Simulation summary

HfTa2W3C6 (P4mm) was studied in SCAN+rVV10 (remark: doubtful: it includes the strain energy of another functional's geometry), where its E<sub>f</sub> equals -0.21 eV/atom. Zr5Hg (P4/mmm) (on the lattice of Zr5Zn) was studied in HISS, where its computed energy gap equals 0.00 eV. Within DFT (PBEsol), CuHg2ScSe4 (I-4) is found to have an average electron effective mass of 0.18 m_0. Rh<sub>3</sub>Al<sub>2</sub>In (P4/mmm, No. 123) was studied in DFT (PBEsol), where its cell volume per atom equals 14.2 Å³ per atom. TiNbAu (P-3m1, No. 164) was studied in PET-OMAD-S (machine-learned potential), where its E<sub>f</sub> equals -0.23 eV/atom. Within SevenNet-0 (machine-learned potential), Nb<sub>2</sub>Cu<sub>3</sub> (Immm, No. 71) (remark: without LO-TO splitting) is found to have an ω<sub>max</sub>(Γ) of 217 cm⁻¹. PtRhCuAl<sub>3</sub> (Pmm2, No. 25) was studied in DFT (PBEsol) (remark: without LO-TO splitting), where its ω<sub>max</sub>(Γ) equals 364 cm⁻¹. CuBi<sub>2</sub>CrO<sub>6</sub> (C2/m, No. 12) was studied in hybrid DFT (HSE06), where its cell volume per atom equals 12.1 Å³ per atom.